Within HSE06 on r²SCAN+rVV10 geometries, ZrO2 (Pca2₁) doped with Ti at 6.25% of the cation sublattice (in-plane lattice fixed to the polar phase's (001) plane at +2% biaxial strain, most stable orientation of this phase, one Zr30Ti2O64 special quasirandom structure) (remark: not checked against measurements) is found to have an energy relative to the polar Pca21 film of -11.9 meV per formula unit. Within LAK on r²SCAN geometries, an In atom (bonded to 5 O; 3.74 Å from the defect) at an O vacancy holding two H (charge +2; as one H on metal and a hydroxyl; the missing O was bonded to 2 Ga and 1 Zn; nearest metals Ga at 1.7 Å, Ga at 1.9 Å, In at 4.0 Å, Ga at 4.0 Å and Zn at 4.2 Å) in low-density a-InGaZnO4 (ρ = 5.24 g/cm³) (remark: such values missed their lab check, which had only other elements; a learned potential made the glass) is found to have a quadrupole coupling C_Q of ¹¹⁵In of 140 MHz. Within ωB97M-V//r²SCAN+rVV10, the reaction Zr(py)2* + 4 F* → ZrF4(py)2(g) (py = pyridine) at the added Zr atom (originally bonded to 6 F) on β-phase ZrF4(100) with a single added ZrF4 unit (1.54 nm² supercell) (remark: not checked against measurements; a state may be metastable; crowded by its periodic images) is found to have a desorption energy of the etch product of 2.99 eV. wurtzite Ga0.75Sc0.25N with Al on 33.3% of the cation sites (stress-free, one quasi-random Ga20Al16Sc12N48 cell) was studied in r²SCAN+rVV10, where its lattice constant a equals 3.246 Å and its lattice constant c equals 5.109 Å. YNiC2 (Amm2, #38) (r2SCAN-relaxed structure, a < b < c) was studied in r²SCAN + spin-orbit coupling (remark: the lattice has imaginary phonons at 295 K in one or more functionals), where its product ρλ of resistivity and mean free path (constant mean free path, along a) equals 10.3 ×10⁻¹⁶ Ω m², its product ρλ of resistivity and mean free path (constant mean free path, along b) equals 34.2 ×10⁻¹⁶ Ω m², its product ρλ of resistivity and mean free path (constant mean free path, along c) equals 62.7 ×10⁻¹⁶ Ω m² and its product ρλ of resistivity and mean free path (constant mean free path, from the conductivity's mean over directions) equals 21.0 ×10⁻¹⁶ Ω m². free-standing monolayer h-BN with a Stone-Wales defect and one adsorbed Au atom (transition state for permeation through the layer) was studied in r²SCAN+rVV10 (remark: the atom heals the defect), where its height above the sheet's mid-plane equals -2.43 Å, its Bader charge of Au equals -0.13 e, its Hirshfeld moment of Au equals 0.80 μB, its net spin moment equals 1 μB, its shortest Au-N distance equals 2.37 Å and its deformation energy of the sheet equals 1.51 eV. Within transition-state theory on rev-vdW-DF2//r²SCAN+rVV10, the reaction OH* + BuSH → SBu* + H2O (BuSH = butanethiol) on amorphous TiO2 with 4.1 OH per nm² (1.46 nm² cell, gas at 10 Pa) (remark: this method missed its lab check on sticking probabilities; one patch of a glass that a learned potential made) is found to have a log10 of the net rate per site in s⁻¹, ignoring competing reactions (150 °C) of 1.3, a log10 of the net rate per site in s⁻¹, ignoring competing reactions (250 °C) of 1.5, a log10 of the net rate per site in s⁻¹, ignoring competing reactions (350 °C) of 1.5 and a log10 of the net rate per site in s⁻¹, ignoring competing reactions (450 °C) of 1.5. MoCl5 adsorbed on a full inhibitor layer of acetylacetone (enol) (bound by Hacac + OH* → C5H7O2* + H2O; 2.8 per nm²) on wurtzite CoO(0001) with 5.7 bridging OH per nm² (a model of cobalt's native oxide) (1.40 nm² cell) was studied in transition-state theory on optB88-vdW//r²SCAN+rVV10 (remark: not checked against measurements; a surface atom is drawn up, over an unknown barrier; its electronic state is in doubt; this method nearly closes the oxide's gap; with estimated vibrations), where its Arrhenius activation energy of molecular desorption (400 °C) equals 3.21 eV, its log10 of the rate constant of molecular desorption in s⁻¹ (250 °C) equals -13.3, its log10 of the rate constant of molecular desorption in s⁻¹ (400 °C) equals -6.3 and its log10 of the rate constant of molecular desorption in s⁻¹ (550 °C) equals -2.0. Tetrakis(dimethylamido)hafnium adsorbed on a full inhibitor layer of butyltrihydroxysilane (bound by Si(nBu)(OH)3 + H* → SiC4H11O2* + H2O; 2.8 per nm²), less one molecule per cell, on a-SiO2 with a surface OH coverage of 4.1 per nm² (surface cell area 1.45 nm²) was studied in HSE06-D3(BJ)//r²SCAN+rVV10 (remark: not checked against measurements; a better pose may have been missed; one patch of a glass that a learned potential made; the slab has a lower form), where its molecular adsorption energy (negative if bound) equals -1.03 eV. Within PW6B95-D3(BJ)//ωB97X-D3(BJ), the metathesis reaction Ga(CH3)3 + SiCl4 → Ga(CH3)2Cl + SiCl3CH3 in the gas phase (remark: not checked against measurements) is found to have a reaction enthalpy at 298 K of -83.2 kJ/mol. Within rev-vdW-DF2//r²SCAN+rVV10, the reaction HfCp(NMe2)3 → C11H22HfN3* + H* (by C-H scission; HfCp(NMe2)3 = (cyclopentadienyl)tris(dimethylamido)hafnium) at a full inhibitor layer of iodoethane (bound by EtI → C2H4* + I* + ½ H2; 2.5 per nm²), less one molecule per cell, on bare Ru(0001) (1.57 nm² cell) (remark: not checked against measurements) is found to have a transition-state energy (relative to the separated reactants) of -0.81 eV, an activation barrier (from the adsorbed state) of 0.97 eV, a shift of the transition-state energy by the inhibitor (inhibited less uninhibited surface, each at its best site) of 1.53 eV and a reaction energy (from the separated reactants to the adsorbed products) of -1.41 eV. The complex formed by interstitial H and a N monovacancy in disilicon dinitride oxide (Cmc21, #36) (charge +1, spin 1/2, about C1 symmetry, nucleus: Si with 1 O at 1.66 Å and 3 N at 1.71 to 1.72 Å, 3.1 Å from the atom with the most spin) was studied in DFT-HSE06 (remark: this charge is never the stable one; the isotropic part lacks core polarization), where its isotropic ²⁹Si hyperfine coupling a equals -15.3 MHz and its axial ²⁹Si hyperfine coupling b (A∥ = a + 2b) equals -1.46 MHz. Within r²SCAN+rVV10, TiO2 in the rutile structure ((001) epi layer, fully strained to IrO2, sp. gr. P42/mnm) (remark: not checked against measurements) is found to have a strain energy relative to the stress-free cell of 45.6 meV per formula unit, a mean in-plane stress (positive if tensile) of -10.2 GPa and an imposed biaxial strain (positive if tensile) of -2.40 %. Within DFT-HSE06, a Ni dopant on a Hf site in m-hafnia (q = +1, S = 1/2, approximately C1 symmetry) (remark: a lower, rearranged state exists; the ground state is unsure) is found to have a net spin on all the Hf atoms of -0.02 electrons, a net spin on all the Ni atoms of -0.05 electrons and a net spin on all the O atoms of 1.07 electrons. Within binary-encounter-Bethe (BEB) theory on Hartree-Fock orbitals with an ωB97M-V threshold, gaseous YOF (name: fluorooxoyttrium) (remark: not checked against measurements; Hartree-Fock's electronic state may differ from DFT's) is found to have an electron-impact ionization rate coefficient (Maxwellian electrons, kT = 2 eV) of 4.7e-16 m³/s, an electron-impact ionization rate coefficient (Maxwellian electrons, kT = 3 eV) of 2.9e-15 m³/s, an electron-impact ionization rate coefficient (Maxwellian electrons, kT = 5 eV) of 1.5e-14 m³/s and an electron-impact ionization rate coefficient (Maxwellian electrons, kT = 10 eV) of 6.2e-14 m³/s. gaseous CH3CHNHCHNCH(CH3)2 was studied in ωB97M-V//ωB97X-D3(BJ) (remark: not checked against measurements), where its adiabatic electron affinity equals 0.22 eV. Within RPBE//r²SCAN+rVV10, the etch step HF(g) → F (on 3 Nb) + H (on 3 Nb) (HF breaking its H-F bond) on clean Nb(110) surface (1.23 nm² supercell) (remark: not checked against measurements) is found to have an adsorption energy before reaction (negative if bound) of -0.06 eV and a reaction energy (from the separated reactants to the product) of -1.89 eV. the elementary reaction Ta(CH3C(CH2)CH3)Cl4* → TaCl4* + CH3C(CH2)CH3* on the Al termination of Al3Ta(110) was studied in harmonic transition-state theory on optB88-vdW//rev-vdW-DF2 (remark: the same calculation in rev-vdW-DF2 missed its lab check on barriers; the program warned about an electronic state), where its log10 of the backward rate constant in s⁻¹ (300 °C, per site at unit coverages) equals 0.8. Within PBEsol ΔSCF on r²SCAN+rVV10 geometries, an F atom (bonded to 2 Al of the surface) of the adsorbed product of the step MoF6 → MoF5* + F* on clean Al(111) surface (coverage 0.91 × 10¹⁴ cm⁻²) (remark: not checked against measurements; the product may have lower forms) is found to have a core-level F 1s binding-energy shift (relative to F bonded to Mo in gaseous MoF6, after adding the adsorbate-free surface's work function) of -2.96 eV. P at a Ni site of the [001] Σ5 (310) symmetric tilt grain boundary in C1 (CaF2-type) NiSi2 (Ni-site substitution, d = 3.0 Å from the GB plane, GB area per solute 0.92 nm²) was studied in DFT-r2SCAN (remark: not checked against measurements), where its segregation energy from a substitutional site in bulk NiSi2 (negative if bound) equals -0.11 eV. A Ni dopant on a Ga site in beta-gallium(III) oxide (C2/m, #12) (Ga site surrounded by 6 O atoms averaging 2.00 Å away, m_tot(q = +1) = 0 μB, m_tot(q = 0) = 1 μB) was studied in r²SCAN + one-dimensional multiphonon theory with HSE06 coupling (remark: the host also self-traps holes; such values missed their lab check badly, and real capture can be far faster), where its direct multiphonon capture cross-section at 300 K (hole capture at charge 0) equals 1e-15 cm². an O vacancy near the interface of monoclinic HfO2(001) on amorphous SiO2 (3.5 Å into the monoclinic HfO2 from interface 2, at a site bonded to 3 Hf) was studied in DFT-HSE06 (remark: one site in one model; a nearby site is lower; a lower state of another sort isn't counted; this method missed its lab check), where its transition level above valence band of monoclinic HfO2 (+1/0) equals 4.06 eV, its transition level below conduction band of monoclinic HfO2 (+1/0) equals 1.63 eV, its transition level above valence band of amorphous SiO2 (+1/0) equals 4.66 eV and its transition level below conduction band of amorphous SiO2 (+1/0) equals 2.82 eV. The reaction Cl* → Cl(g) (desorption of a radical) at a surface Ga atom at the trench's edge on otherwise clean GaAs(001)-β2(2×4) surface (an adjacent As free of adsorbates, cell area 2.55 nm²) was studied in RPBE//r²SCAN+rVV10 (remark: not checked against measurements; a carrier lies partly on the slab's underside), where its desorption energy equals 2.45 eV. Within PBEsol + transition-state theory with r²SCAN vibrations, paired Cu and Al vacancies in Cu3Al (Pmmn, #59) (cell chosen so that a < b) (remark: the same calculation in r2SCAN missed its lab check on diffusion in compounds; its lowest form is 2 × Cu vacancy plus Cu on Al's site; a lower path may exist) is found to have a log10 of the defect's own diffusion coefficient in cm²/s at 300 °C (along b) of -11.7.